Computed values

Within harmonic transition-state theory on optB88-vdW//rev-vdW-DF2, O<sub>3</sub>* → O<sub>2</sub>* + O* on Ir(211) precovered with 9.1 O/nm² (1.09 nm² cell) (remark: the same calculation in rev-vdW-DF2 missed its lab check on clean surfaces' barriers; the layer has a lower arrangement that the search missed; the layer rearranges into a higher form than its reference, and a lower one may exist; the search may have missed a lower arrangement of the layer; any barrier to entering the layer is left out; no saddle, as the path falls straight to the products) is found to have a log10 of the reaction probability per collision from the gas (300 °C, if the layer doesn't block it) of 0.0.